Simulation summary

ZrTi3C2 (space group P-3m1) was studied in r2SCAN meta-GGA, where its mass per unit volume equals 4.99 g cm⁻³, its energy relative to competing phases equals 78 meV/atom, its cohesion energy equals 6.50 eV atom⁻¹ and its electronic density of states at the Fermi level N(E_F) equals 0.55 per eV per atom.